First-principles data

tetragonal yttrium gallium nitride (Y4Ga2N) [I4/mmm, tetragonal]; r²SCAN; calculated band gap E_g 0.00 eV
orthorhombic Ta4Pd intermetallic [Fmmm, orthorhombic], (001) surface, 11.1 Å thick film; rev-vdW-DF2; calculated band gap E_g 0.00 eV
Hf5MoFe4 [P4/mmm], (110) surface, 6.6 Å film; GGA-PBEsol; calculated band gap E_g 0.00 eV
orthorhombic Ta6RhPt5 intermetallic [Immm, orthorhombic], (001) surface, 17.8 Å thick film; HISS; calculated band gap E_g 0.00 eV
hexagonal sodium selenide (NaSe) [P6_3/mmc, hexagonal], (11-20) surface, 9.3 Å thick film; HISS; calculated band gap E_g 2.09 eV
monoclinic Fe5Ga intermetallic [C2/m, monoclinic], (100) surface, 10.3 Å thick film; HSE; calculated band gap E_g 0.00 eV
cubic chromium aluminum telluride (Cr4AlTe8) [F-43m, cubic], (001) surface, 11.1 Å thick film; r²SCAN; calculated band gap E_g 0.00 eV
triclinic SnW2S4Se2 [P1, triclinic]; HSE; calculated band gap E_g 0.68 eV